DFT results

Task: estimate the RPBE ΔSCF on r2SCAN+rVV10 geometries result for an S atom (bonded to 2 Si and Ti of the surface) of reacted SOCl2 (split into S (on Si and Ti), O (on Si and Ti) and 2 × Cl (on Ti)) on TiSi2(001) (Strukturbericht C54, clean surface) (adsorbed at an areal density of 0.64/nm²) (remark: its lab check passed, but had no case like this; the thin slab distorts; the surface is metastable, as it has a lower form; other products may be lower).
Answer: S 2p3/2 BE (vs. EF, one-point calibration to experiment) 162.15 eV